r2SCAN run on Mg3TaPt4 (P4/mmm) finished: shortest Mg–Pt bond length = 2.73 Å, shortest Ta–Pt bond length = 2.80 Å
r2SCAN run on NaTlIn2Br8 (R32) finished: r2SCAN gap without SOC = 3.41 eV
r2SCAN run on Ca2Pd3As3 (Immm) finished: L* = 71, a* = 3, yellowness (b*) = 2, metric chroma C*ab = 3
r2SCAN run on Sr2Rh3PdGe4 (P-4m2) finished: imaginary part of the interband dielectric function at 0.5 eV = 104, imaginary part of the interband dielectric function at 0.75 eV = 60, imaginary part of the interband dielectric function at 1 eV = 38, imaginary part of the interband dielectric function at 1.25 eV = 30, imaginary part of the interband dielectric function at 1.5 eV = 18, imaginary part of the interband dielectric function at 2 eV = 8.2